DFT results

With detailed balance with unit sticking on r2SCAN+rVV10//rev-vdW-DF2, we obtain for cyclo[CH2CH2CH2CH2CH2CH2CHCH]/η2-CuAl(001), Al/Cu termination, axes b < c < a (remark: the same calculation in rev-vdW-DF2 missed its lab check on binding energies) a log10 of the desorption rate constant in s⁻¹ (200 °C) of 4.0, a log10 of the desorption rate constant in s⁻¹ (300 °C) of 6.5 and a log10 of the desorption rate constant in s⁻¹ (400 °C) of 8.2. Calculations on Rh(acac)(cod) adsorbed on Rh(211) (acac: acetylacetonate, cod: 1,5-cyclooctadiene) with detailed balance with unit sticking on rev-vdW-DF2 (remark: this method missed its lab check on binding energies) yield a log10 of the desorption rate constant in s⁻¹ (200 °C) of -18.9, a log10 of the desorption rate constant in s⁻¹ (300 °C) of -12.2 and a log10 of the desorption rate constant in s⁻¹ (400 °C) of -7.6. With detailed balance with unit sticking on optB88-vdW//rev-vdW-DF2, we obtain for Ru(chd)(CO)3 adsorbed on Ru/Si-terminated CsCl-type RuSi(110) (chd: 1,3-cyclohexadiene) (remark: the same calculation in rev-vdW-DF2 missed its lab check on binding energies) a log10 of the desorption rate constant in s⁻¹ (200 °C) of 0.1, a log10 of the desorption rate constant in s⁻¹ (300 °C) of 3.4 and a log10 of the desorption rate constant in s⁻¹ (400 °C) of 5.6. Calculations on Mo(CO)6 on a tetragonal MoSi2(110) surface terminated by both Mo and Si atoms with detailed balance with unit sticking on rev-vdW-DF2 (remark: this method missed its lab check on binding energies) yield a log10 of the desorption rate constant in s⁻¹ (200 °C) of 5.7, a log10 of the desorption rate constant in s⁻¹ (300 °C) of 7.8 and a log10 of the desorption rate constant in s⁻¹ (400 °C) of 9.2. Calculations on AlH2(CH3)* on Al/Ru-terminated RuAl(110) with detailed balance with unit sticking on optB88-vdW//rev-vdW-DF2 (remark: the same calculation in rev-vdW-DF2 missed its lab check on binding energies; a bond is so stretched that an adsorbate may be little more than its pieces) yield a log10 of the desorption rate constant in s⁻¹ (200 °C) of -23.0, a log10 of the desorption rate constant in s⁻¹ (300 °C) of -16.2 and a log10 of the desorption rate constant in s⁻¹ (400 °C) of -11.5. With detailed balance with unit sticking on optB88-vdW//rev-vdW-DF2, we obtain for CH3N(CH3)CH2C(CH3)O adsorbate on Ni2Al3(10-11), Al-terminated (remark: the same calculation in rev-vdW-DF2 missed its lab check on binding energies) a log10 of the desorption rate constant in s⁻¹ (200 °C) of -14.0, a log10 of the desorption rate constant in s⁻¹ (300 °C) of -8.0 and a log10 of the desorption rate constant in s⁻¹ (400 °C) of -3.8. With detailed balance with unit sticking on RPBE//rev-vdW-DF2, we obtain for AlCpCl2 adsorbed on Al-terminated D023-ZrAl3(110) (remark: the same calculation in rev-vdW-DF2 missed its lab check on binding energies) a log10 of the desorption rate constant in s⁻¹ (200 °C) of 6.7, a log10 of the desorption rate constant in s⁻¹ (300 °C) of 8.6 and a log10 of the desorption rate constant in s⁻¹ (400 °C) of 9.9. With detailed balance with unit sticking on r2SCAN+rVV10//rev-vdW-DF2, we obtain for Al(N(CH3)2)Cl2 adsorbed on Al/Cu-terminated θ-CuAl2(101) (remark: the same calculation in rev-vdW-DF2 missed its lab check on binding energies) a log10 of the desorption rate constant in s⁻¹ (200 °C) of -7.1, a log10 of the desorption rate constant in s⁻¹ (300 °C) of -2.8 and a log10 of the desorption rate constant in s⁻¹ (400 °C) of 0.2. Calculations on CH2CHNCH2 adsorbate on NiAl(100), Al-terminated with detailed balance with unit sticking on r2SCAN+rVV10//rev-vdW-DF2 (remark: the same calculation in rev-vdW-DF2 missed its lab check on binding energies) yield a log10 of the desorption rate constant in s⁻¹ (200 °C) of -19.5, a log10 of the desorption rate constant in s⁻¹ (300 °C) of -12.8 and a log10 of the desorption rate constant in s⁻¹ (400 °C) of -8.2. Calculations on SiF2I2* on Si/Ti-terminated Ti5Si3(0001) with detailed balance with unit sticking on optB88-vdW//rev-vdW-DF2 (remark: the same calculation in rev-vdW-DF2 missed its lab check on binding energies; the program warned about an electronic state; an adsorbate has partly split) yield a log10 of the desorption rate constant in s⁻¹ (200 °C) of -10.9, a log10 of the desorption rate constant in s⁻¹ (300 °C) of -6.0 and a log10 of the desorption rate constant in s⁻¹ (400 °C) of -2.7. With detailed balance with unit sticking on optB88-vdW//rev-vdW-DF2, we obtain for SiH2F2 adsorbed on Si-terminated HfSi(210) (axes b < c < a) (remark: the same calculation in rev-vdW-DF2 missed its lab check on binding energies; some starts fell apart, so it may be short-lived) a log10 of the desorption rate constant in s⁻¹ (200 °C) of 3.7, a log10 of the desorption rate constant in s⁻¹ (300 °C) of 6.0 and a log10 of the desorption rate constant in s⁻¹ (400 °C) of 7.5. Calculations on cyclo[CH2CH2CH2CH2CH2CH2] adsorbed on Pt(111) with detailed balance with unit sticking on rev-vdW-DF2 (remark: this method missed its lab check on binding energies) yield a log10 of the desorption rate constant in s⁻¹ (200 °C) of 7.3, a log10 of the desorption rate constant in s⁻¹ (300 °C) of 8.7 and a log10 of the desorption rate constant in s⁻¹ (400 °C) of 9.7. Calculations on CH2CHCCH adsorbed on Si/Ti-terminated C54-TiSi2(131) (axes a < b < c) with detailed balance with unit sticking on optB88-vdW//rev-vdW-DF2 (remark: the same calculation in rev-vdW-DF2 missed its lab check on binding energies) yield a log10 of the desorption rate constant in s⁻¹ (200 °C) of -17.1, a log10 of the desorption rate constant in s⁻¹ (300 °C) of -10.8 and a log10 of the desorption rate constant in s⁻¹ (400 °C) of -6.4. Calculations on SiI3OCH(CH2N(CH3)2)(CH3) adsorbed on Ni/Si-terminated NiSi(010) (axes b < a < c) with detailed balance with unit sticking on rev-vdW-DF2 (remark: this method missed its lab check on binding energies; the surface itself rearranges) yield a log10 of the desorption rate constant in s⁻¹ (200 °C) of 1.5, a log10 of the desorption rate constant in s⁻¹ (300 °C) of 4.6 and a log10 of the desorption rate constant in s⁻¹ (400 °C) of 6.8. With detailed balance with unit sticking on r2SCAN+rVV10//rev-vdW-DF2, we obtain for CH3CHCH2 adsorbed on Sc/Si-terminated ScSi(010) (axes c < a < b) (remark: the same calculation in rev-vdW-DF2 missed its lab check on binding energies) a log10 of the desorption rate constant in s⁻¹ (200 °C) of 7.6, a log10 of the desorption rate constant in s⁻¹ (300 °C) of 9.2 and a log10 of the desorption rate constant in s⁻¹ (400 °C) of 10.4. With detailed balance with unit sticking on optB88-vdW//rev-vdW-DF2, we obtain for CH3OH_ads on iridium (100) (remark: the same calculation in rev-vdW-DF2 missed its lab check on binding energies) a log10 of the desorption rate constant in s⁻¹ (200 °C) of 8.5, a log10 of the desorption rate constant in s⁻¹ (300 °C) of 9.8 and a log10 of the desorption rate constant in s⁻¹ (400 °C) of 10.6.